Computed values

According to ωB97M-V/SMD//B3LYP-D4, the first activated complex formed as HF splits the niobium–oxygen bond of NbO(OH)2-ONbO(OH)2 (a cluster mimicking Nb2O5) in aqueous solution (3 further explicit waters, etchant at 1 mol/L, a path on which the metal first binds the new group; at this point: Nb-F forms and 2 H transfers) has a Wiberg bond index of the Nb–O bond to the leaving group of 0.88, a central Nb atomic charge (IAO) of 1.87 e, an IAO charge on the leaving O of -0.84 e and a Wiberg bond order (WBO) of the forming niobium–fluorine bond of 0.08. At the ωB97M-V/SMD//B3LYP-D4 level, the second transition state of Nb-O bond breaking during aqueous etching of Nb2O5 with HCl (modeled by the NbO(OH)2-ONbO(OH)2 cluster) (3 further explicit waters, etchant at 1 mol/L, its parts already together, a path on which the metal first binds the new group; at this point: 2 H transfers) shows a Wiberg bond index of the Nb–O bond to the leaving group of 0.76, a central Nb atomic charge (IAO) of 1.78 e and an IAO charge on the leaving O of -0.82 e.